Computed values

Crystal, Symmetry, System, Functional, Remark, Result
cubic Sc2PtPd, Fm-3m, "Pd_Pt^0 center, 32-atom simulation cell", r2SCAN, -, mean density of states in a window of roughly ±0.4 eV centred on EF 0.609 states/eV per atom
V2O5, P21/c, "N substituting for O (site 3 of 3), 5% N", rVV10, -, total spin magnetic moment of the cell 1 μB; maximum local spin moment 0.534 μB
tetragonal Pd5Zn4Al, P4/mmm, "(110) face, thickness t = 8.6 Å", HISS, doubtful, mean density of states in a window of roughly ±0.2 eV centred on EF 0.238 states/eV per atom
YScIrZn, -, "slab cut parallel to the (110) plane, thickness ~10 Å, Hf replacing the outermost Sc atoms", BEEF-vdW, -, work function Φ 3.63 eV